crystal & system & method & remark & Nα − Nβ on the first reactant fragment \\
\hline
gas-phase product complex Ir(N(CH3)2)F5·Al(N(CH3)2)2F from the ligand exchange IrF6 + Al(N(CH3)2)3 & quartet & ωB97X-D3(BJ) & spin-contaminated & 0.41 \\
transition state of the gas-phase reaction CoCp(CO)2 + SiH(OSiH3)3 → CoH(CO)2 + Si(OSiH3)3(cyclo[CHCHCHCHCH]) & triplet path; second reactant: a molecular model of a hydride; surface modeled: silica & ωB97X-D3(BJ) & - & 1.94 \\